Q: What does WC give for Zn substituting for Al in GaAlPAs [Pmm2] (1 in 8) (remark: doubtful: it includes the strain energy of another functional's geometry)?
A: The substitution energy is 1.18 eV.

Q: What does DFT (r2SCAN) give for Ti incorporated on the Hf sublattice (TiHf) (next to 3 C and 3 N) in trigonal Hf2ZrCN2 [P3m1] (site fraction 1/8)?
A: The substitution energy is 0.28 eV.

Q: What does DFT-PBE give for B incorporated on the P sublattice (BP) in cubic Ir2P [Fm-3m] (site fraction 1/8)?
A: The substitution energy is 1.65 eV.

Task: estimate the PBE+D3(BJ) result for F incorporated on the O sublattice (FO) (site 2 of 4) in trigonal RhPtO4 [P3m1] (site fraction 1/16).
Answer: substitution energy 0.49 eV

Q: What does DFT-PBEsol give for As incorporated on the Se sublattice (AsSe) (site 2 of 5) in triclinic Zn6SSe5 [P1] (site fraction 1/10)?
A: The substitution energy is 1.97 eV.

Task: estimate the SevenNet-l3i5 (machine-learned potential) result for In substituting for Cu in CuCr2Se4 [I41/amd] (1 in 4).
Answer: substitution energy -0.47 eV

Task: estimate the DFT-PBEsol result for As incorporated on the Te sublattice (AsTe) in a sheet of In2TeSe (site fraction 1/9) (remark: doubtful).
Answer: substitution energy 1.22 eV

Q: What does DFT (r2SCAN) give for As incorporated on the Si sublattice (AsSi) (site 1 of 4) in monoclinic TiPt3Si4 [Pm] (site fraction 1/16)?
A: The substitution energy is 0.39 eV.

Task: estimate the MACE-MPA-0 (machine-learned potential) result for Pt incorporated on the Co sublattice (PtCo) in B20 CoSi (site fraction 1/16).
Answer: substitution energy 0.77 eV

Q: What does MACE-MPA-0 (machine-learned potential) give for Pb incorporated on the Ag sublattice (PbAg) in chalcopyrite AgInS2 [I-42d] (site fraction 1/8)?
A: The substitution energy is 0.24 eV.

Task: estimate the DFT-PBEsol result for F incorporated on the O sublattice (FO) (5-fold site) in orthorhombic SrRuO3 [Imma] (site fraction 1/18).
Answer: substitution energy -0.59 eV

Q: What does vdW-DF-cx give for Ru incorporated on the Fe sublattice (RuFe) in ilmenite (TiFeO3) (site fraction 1/8) (remark: doubtful: it includes the strain energy of another functional's geometry)?
A: The substitution energy is 1.53 eV.

Task: estimate the PET-OMat-S+D3(BJ) (machine-learned potential) result for Nb incorporated on the Sn sublattice (NbSn) in monoclinic SnGeSiN4 [Cc] (site fraction 1/4).
Answer: substitution energy -1.83 eV

Task: estimate the PET-OMat-S (machine-learned potential) result for Sb substituting for Ge (site 2 of 2) in Ge5HfN8 [I-4] (1 in 10).
Answer: substitution energy 1.99 eV

Task: estimate the PET-OMat-S (machine-learned potential) result for As incorporated on the Ge sublattice (AsGe) in tetragonal Si2CGe [P-4m2] (site fraction 1/8).
Answer: substitution energy 0.03 eV

Q: What does PET-OMat-S (machine-learned potential) give for Bi incorporated on the Sn sublattice (BiSn) in trigonal Sn2GeSe6 [P-3m1] (site fraction 1/8) (remark: doubtful: it includes the strain energy of another functional's geometry)?
A: The substitution energy is 0.82 eV.

Q: What does DFT-PBE give for Hf incorporated on the Ti sublattice (HfTi) in rhombohedral TiSiC2 [R3m] (-1% biaxial strain in the (0001) plane (indexed on the ordered cell), 1 in 16) (remark: doubtful: it includes the strain energy of another functional's geometry)?
A: The substitution energy is 0.34 eV.

Task: estimate the DFT (r2SCAN) result for B incorporated on the Si sublattice (BSi) in orthorhombic GeSiO4 [Cmmm] (site fraction 1/8).
Answer: substitution energy 5.78 eV

Task: estimate the PET-MAD-S 1.6 (machine-learned potential) result for Sn incorporated on the Zn sublattice (SnZn) in tetragonal PdZnAl4 [I422] (site fraction 1/4).
Answer: substitution energy 1.41 eV

Q: What does DFT (r2SCAN) give for Al substituting for Hg (8-fold site) in Li4MgHg2Ge [R3m] (1 in 8) (remark: doubtful: it includes the strain energy of another functional's geometry)?
A: The substitution energy is 0.61 eV.

Q: What does PET-OMat-S+D3(BJ) (machine-learned potential) give for W substituting for Mo (site 1 of 4) in Mo4S5Se3 [P3m1] (1 in 12)?
A: The substitution energy is 0.29 eV.

Q: What does PET-OMAD-S (machine-learned potential) give for Al substituting for Ge in GeSi3 [Amm2] (under +0.75% of biaxial strain in the (11-20) plane, 1 in 8)?
A: The substitution energy is 0.72 eV.

Q: What does DFT (LDA) give for Cr incorporated on the Mo sublattice (CrMo) (next to 6 Se) in hexagonal MoSeTe [P-6m2] (site fraction 1/8) (remark: doubtful: it includes the strain energy of another functional's geometry)?
A: The substitution energy is 0.90 eV.

Task: estimate the PET-OMat-S (machine-learned potential) result for Bi substituting for Se in Sn2S3Se [Ima2] (1 in 4).
Answer: substitution energy 1.41 eV